First-principles data

With r²SCAN, we obtain for a neutral vacant zinc site in stannite CuZn$_2$InSe$_4$ (32 atoms/cell) a mean outward shift of the defect site's first shell of neighbours of -0.106 Å and a largest shift of a host atom of 0.118 Å.